Computed values

SevenNet-l3i5 (machine-learned potential) gives the (110) facet of Ni2 Sc1 Zr1 (#225) (11.1 Å film) a specific surface energy of 0.97 J m-2.